Simulation summary

We ran ωB97M-V//r²SCAN+rVV10 on the reaction Al(HCOO)* + 2 F* → Al vacancy + AlF2(HCOO)(g) at a top Al atom (originally bonded to 5 F) on non-crystalline AlF3 (in-plane supercell area: 1.39 nm2) (remark: not checked against measurements; one site of one small amorphous model) and found that its desorption energy of the etch product is 4.29 eV. When the reaction Al(OCH3)3* → Al vacancy + Al(OCH3)3(g) at a top Al atom (originally bonded to 2 O and 2 F) on amorphous Al2O3 film surface carrying 7.2 fluorine atoms per nm² (in-plane supercell area: 1.11 nm2) is calculated with r²SCAN+rVV10 (remark: not checked against measurements; a state may be metastable; one patch of a glass that a learned potential made; the surface is metastable, as it has a lower form), the desorption energy of the etch product is 3.32 eV. We ran RPBE//r²SCAN+rVV10 on the reaction Hf(acnac)* + 3 F* → Hf vacancy + HfF3(acnac)(g) (acnac = 4-iminopent-2-en-2-olate) at a top Hf atom (originally bonded to 6 F) on HfF4(100) (1.52 nm² cell) (remark: not checked against measurements) and found that its desorption energy of the etch product is 0.88 eV. When the reaction Ga(py)2* + 3 F* → Ga vacancy + GaF3(py)2(g) (py = pyridine) at a top Ga atom (originally bonded to 5 F) on GaF3(01-12) at its fivefold site (2.01 nm² cell) is calculated with rev-vdW-DF2//r²SCAN+rVV10 (remark: not checked against measurements; a state may be metastable), the desorption energy of the etch product is 3.19 eV. We ran HSE06-D3(BJ)//r²SCAN+rVV10 on the reaction Ti(hfac)* + 3 F* → Ti vacancy + TiF3(hfac)(g) at a top Ti atom (originally bonded to 4 O and 2 F) on fluorinated anatase TiO2(101) with an F coverage of 10.3 nm⁻² (in-plane supercell area: 1.16 nm2) (remark: not checked against measurements) and found that its desorption energy of the etch product is 3.54 eV. When the reaction Hf(acac)4* → Hf vacancy + Hf(acac)4(g) at a top Hf atom (originally bonded to 4 O and 3 Cl) on chlorinated m-HfO2(-111), Cl areal density 9.2 × 10¹⁴ cm⁻² (in-plane supercell area: 1.31 nm2) is calculated with rev-vdW-DF2//r²SCAN+rVV10 (remark: not checked against measurements; a state may be metastable; crowded by its periodic images; includes the strain of a crowded layer; may include a rearrangement of the surface), the desorption energy of the etch product is 1.62 eV. When the reaction Zr(CH3)2* + 2 F* → ZrF2(CH3)2(g) at the added Zr atom (originally bonded to 6 F) on (100) surface of β-ZrF4 with one ZrF4 unit added (in-plane supercell area: 1.54 nm2) is calculated with HSE06-D3(BJ)//r²SCAN+rVV10 (remark: not checked against measurements), the desorption energy of the etch product is 1.57 eV. When the reaction InCl3(TMEDA)* + 3 H* (on O) → In vacancy holding 3 H + InCl3(TMEDA)(g) (TMEDA = tetramethylethylenediamine) at a top In atom (originally bonded to 5 O) on (111)-oriented bixbyite In2O3 with a clean surface (in-plane supercell area: 1.78 nm2) is calculated with r²SCAN+rVV10 (remark: not checked against measurements; a state may be metastable; the last uptake includes an O atom's return to its site), the desorption energy of the etch product is 3.12 eV. We ran HSE06-D3(BJ)//r²SCAN+rVV10 on the reaction Zr(acac)* + 3 F* → Zr vacancy + ZrF3(acac)(g) at a top Zr atom (originally bonded to 6 F) on non-crystalline ZrF4 (in-plane supercell area: 1.39 nm2) (remark: not checked against measurements; one site of one small amorphous model) and found that its desorption energy of the etch product is 3.21 eV. We ran r²SCAN+rVV10 on the reaction Zn(DME)* + 2 F* → Zn vacancy + ZnF2(DME)(g) (DME = 1,2-dimethoxyethane) at a top Zn atom (originally bonded to 4 F and 1 O) on fluorinated ZnO(10-10) in the wurtzite structure, 11.9×10¹⁴ F/cm² (in-plane supercell area: 1.34 nm2) (remark: not checked against measurements; the surface is metastable, as it has a lower form) and found that its desorption energy of the etch product is 2.91 eV. When the reaction HfBr4* → Hf vacancy + HfBr4(g) at a top Hf atom (originally bonded to already come out onto the surface, 6.3 Å from its site, and has 6 F) on fluorinated monoclinic HfO2(-111), with 18.3 F per nm² (in a rebuilt form of the surface, 1.31 nm² cell) is calculated with rev-vdW-DF2//r²SCAN+rVV10 (remark: not checked against measurements; a state may be metastable; the surface has many rebuilt forms, and lower ones may exist; the surface is metastable, as it has a lower form), the desorption energy of the etch product is 2.02 eV.